r²SCAN gives a neutral Ba vacancy defect in BaSiN2 (space group Cmce, #64) (Ba-rich conditions) a defect formation energy of 5.59 eV. r²SCAN predicts that a neutral In vacancy in BaIn6 (space group P4/nbm) (site 4g at 0.25 0.25 0.16, In-rich) (remark: Another defect let the crystal relax to a form that is 5 meV per atom lower, so the crystal may be unstable, though in a metal so small a gain may come from the sampling of k-points) has a defect formation energy of 0.71 eV.